Computed values

| compound | symmetry | system | functional | remark | result |
|---|---|---|---|---|---|
| tetragonal In2AlAs3 | I-4m2 | - | HSEsol | - | computed Eg 1.13 eV |
| tetragonal Zr5Te4 | I4/m | - | r2SCAN | - | K0 72 GPa |
| orthorhombic VMn2Co3Ge2Si | Amm2 | (102) facet | r2SCAN | - | γ_surf 1.79 J/m² |
| rhombohedral CdAlGe3Si3AsSe | R3m | - | r2SCAN | - | formation energy from the elements -0.22 eV atom⁻¹ |
| cubic Pb2MgMoO6 | Fm-3m | - | r²SCAN+U | - | volume 12.6 A^3/atom |
| orthorhombic SrAl3 | Cmcm | (131) facet | r2SCAN | - | WF 3.73 eV |
| Sr2Sn | Pnma | - | r2SCAN | - | net magnetization 0.00 Bohr magnetons per atom |
| TlCuO | Pnma | - | r²SCAN+U | - | volume 20.0 A^3/atom |
| orthorhombic Sc2Se3 | Fddd | temperature: 300 | r2SCAN | - | lattice thermal conductivity κL in the c direction at 300 K from the phonon BTE with the r2SCAN functional 3.83 W/m-K |
| orthorhombic Bi8TiF6 | Pmmn | - | r2SCAN | - | net magnetization 0.00 Bohr magnetons per atom |
| monoclinic NiPd3O8 | C2/m | - | r2SCAN | the magnetic order is undecided | net magnetization 0.00 Bohr magnetons per atom |
| tetragonal Ca4DyO5 | I4/m | - | r2SCAN | - | polarization-dependent reflectance difference (633 nm) 27 points; ⟨ε2^inter⟩ (λ = 800–2500 nm) 0.5; average C_abs/V of a small sphere in water (λ = 700–1350 nm) 51.1 μm² per μm³; average C_abs/V of a small sphere in water (λ = 400–700 nm) 3.5 μm² per μm³ |